ordered Ba1.5Sr1.5SnS (space group P-4m2, no. 115)
functional: PET-OMat-S (machine-learned potential)
remark: without LO-TO splitting
top zone-centre optical mode: 279 cm-1